DFT results

## Mg3BeSe4 in P-43m
DFT (LDA) results
mean electron mass: 0.19 m_e

## cubic Be4SO7 in F-43m
PBEsol+D3 results
mean electron mass: 0.32 m_e

## Ga3PAsSb in C222
DFT (PBEsol) results
remark: doubtful: the gap is so narrow that the bands may be inverted
mean electron mass: 0.03 m_e

## triclinic AlPOS3 in P1
TASK results
remark: doubtful
mean electron mass: 1.06 m_e

## monoclinic LuBiO4 in P2/c
DFT (PBEsol) results
mean electron mass: 0.22 m_e

## tetragonal Ba4GeS5 in I4
vdW-DF-cx results
mean electron mass: 0.46 m_e

## tetragonal MgAg2SnSe4 in I-42m
DFT (r2SCAN) results
mean electron mass: 0.10 m_e

## CsRbK2OI2 in I4mm
DFT (r2SCAN) results
mean electron mass: 0.36 m_e

## monoclinic CaP2N4 in Cc
r²SCAN+D4 results
mean electron mass: 0.92 m_e

## tetragonal Cs2K2OI2 in I4/mmm
MS-B86bl results
mean electron mass: 0.40 m_e

## tetragonal FrPb2F5 in I4/mmm
DFT (PBEsol) results
mean electron mass: 0.40 m_e

## rhombohedral Na2AgScCl6 in R-3
DFT (r2SCAN) results
mean electron mass: 1.62 m_e

## trigonal Cs6OS2 in P-3m1
r²SCAN+D3(BJ) results
mean electron mass: 0.48 m_e

## K5ClI4 in Immm
MGGAC results
mean electron mass: 0.40 m_e

## monoclinic MgGa2S2Te2 in C2
AK13 results
mean electron mass: 0.54 m_e

## monoclinic Na4AuIBrCl in P2/m
rMS-RPBEl results
mean electron mass: 0.38 m_e